compound; system; theory; remark; length of the Cl-Zr bond to the substrate [Å]; min. accepted H-bond length (H···A, donor O) [Å]; height relative to the topmost heavy atom of the surface before adsorption [Å]
hydroxylated monoclinic ZrO2(-111), with 4.5 bridging OH per nm²; "Cl atom (bonded to Zr of the surface; accepting 2 H bonds from O) of reacted SOCl2 (split into OS (on O and Zr), HCl (with H from the slab, on Zr) and Cl (on Zr)), coverage 0.75 per nm²"; r2SCAN+rVV10; other products may be lower; 2.64; 2.48; 1.0